{"formula": "(001) Ru2Si surface", "sg": "#62", "case": "14.8 Å thick", "xc": "PBEsol", "WF [eV]": 4.7}
{"formula": "HfTaTe4", "sg": "#10", "case": "2D sheet, 2 layers thick", "xc": "optB88-vdW", "WF [eV]": 4.7}
{"formula": "(110) AlSc2Zn surface", "sg": "#225", "case": "9.4 Å thick", "xc": "PBEsol", "WF [eV]": 3.9}
{"formula": "(11-20) C2CrTi surface", "sg": "#166", "case": "7.3 Å thick", "xc": "PBEsol", "WF [eV]": 4.4}
{"formula": "(001) N3Ti2Zr surface", "sg": "#71", "case": "18.4 Å thick", "xc": "PBEsol", "WF [eV]": 3.4}
{"formula": "MoReS4", "sg": "#6", "case": "2D sheet, 4 layers thick", "xc": "r2SCAN+D3(BJ)-ATM", "WF [eV]": 4.5}
{"formula": "(001) Ir2Pd3 surface", "sg": "#71", "case": "20.3 Å thick", "xc": "PBEsol", "WF [eV]": 5.0}
{"formula": "ScBiSb2Te6", "case": "neutral Bi-on-Te antisite (site 5 of 6) in a sheet, 20-atom cell", "xc": "LDA", "remark": "doubtful", "WF [eV]": 5.7}